With DFT (PBEsol), we obtain for tetragonal ordered Sc0.5Ga0.25Al0.25N (I-4, tetragonal) (+3% strain applied along the [110] axis) a lowest optical phonon frequency at Γ (imaginary shown as negative) of 224.1 1/cm, an average electronic part of the relative permittivity of 6.275 and a polarization-averaged long-wavelength refractive index of 2.505.

With DFT-LDA, we obtain for tetragonal Sr3Tl (P4/mmm, tetragonal) (remark: doubtful: it relaxed to a cell whose proportions differ from the given one's by over 8%) a lowest optical phonon frequency at Γ (imaginary shown as negative) of 53.91 1/cm.

Calculations on rhombohedral ordered Cd0.375Zn0.625Se0.5Te0.5 (R3m, rhombohedral) with PET-OMAD-S (machine-learned potential) yield a lowest optical phonon frequency at Γ (imaginary shown as negative) of 18.33 1/cm.

With PET-OMat-S (machine-learned potential), we obtain for rhombohedral EuNiCu2 (R3m, rhombohedral) a lowest optical phonon frequency at Γ (imaginary shown as negative) of 66.88 1/cm.

With hybrid DFT (HSE06), we obtain for rhombohedral W4C3 (R-3m, rhombohedral) a lowest optical phonon frequency at Γ (imaginary shown as negative) of 73.80 1/cm.

With DFT (PBEsol), we obtain for hexagonal RbKNaSb (P63mc, hexagonal) a lowest optical phonon frequency at Γ (imaginary shown as negative) of 37.08 1/cm.

With r2SCAN+D3(BJ), we obtain for triclinic C4H12F4O2Se2Sn2 (P-1, triclinic) (P = 0.5 GPa) a lowest optical phonon frequency at Γ (imaginary shown as negative) of 53.03 1/cm.

With DFT (r2SCAN), we obtain for monoclinic Ca2Ru3O8 (C2/m, monoclinic) (remark: doubtful: the run may have ended in a false, metastable or unconverged electronic or spin state) a lowest optical phonon frequency at Γ (imaginary shown as negative) of -839.9 1/cm.

Calculations on orthorhombic Sr2PdPt5Al4 (Cmmm, orthorhombic) with DFT (r2SCAN) yield a lowest optical phonon frequency at Γ (imaginary shown as negative) of 48.26 1/cm.

With PET-OMAD-S (machine-learned potential), we obtain for tetragonal TiSiSe (P4/nmm, tetragonal) a lowest optical phonon frequency at Γ (imaginary shown as negative) of 131.2 1/cm.

Calculations on rhombohedral AgF2H (R-3m, rhombohedral) with DFT (PBEsol) yield a lowest optical phonon frequency at Γ (imaginary shown as negative) of 108.1 1/cm, an average electronic part of the relative permittivity of 2.477 and a polarization-averaged long-wavelength refractive index of 1.574.

With rVV10, we obtain for trigonal Pd3Nb2S8 (P-3m1, trigonal) a lowest optical phonon frequency at Γ (imaginary shown as negative) of 71.69 1/cm.

Calculations on C28H20N2O4 (C2/c) (at 3 GPa) with rVV10 yield a lowest optical phonon frequency at Γ (imaginary shown as negative) of 46.19 1/cm.

Calculations on tetragonal Ti6CoPd (I4/mmm, tetragonal) with DFT (PBEsol) yield a lowest optical phonon frequency at Γ (imaginary shown as negative) of 115.0 1/cm.

With PET-OMat-S (machine-learned potential), we obtain for CScMo (P3m1) a lowest optical phonon frequency at Γ (imaginary shown as negative) of 32.78 1/cm.

Calculations on orthorhombic Zn3SeTe2 (C222, orthorhombic) with DFT (PBEsol) yield a lowest optical phonon frequency at Γ (imaginary shown as negative) of 41.58 1/cm.